Calculated properties

crystal & case & functional & remark & nuclear quadrupole coupling constant C_Q of ⁷¹Ga [MHz] \\
\hline
InGaZnO4 (amorphous, low density, 5.53 g/cm³) & Ga atom (bonded to 4 O; 3.35 Å from the defect) at an O vacancy holding two H (charge 0; as two H on metals; the missing O was bonded to 1 Ga and 2 Zn; nearest metals Zn at 1.7 Å, Ga at 2.2 Å, Zn at 2.6 Å, Zn at 3.3 Å and Ga at 3.7 Å) & LAK on r2SCAN geometries & such values missed their lab check; a learned potential made the glass; includes a lasting rearrangement of the glass & -13.0 \\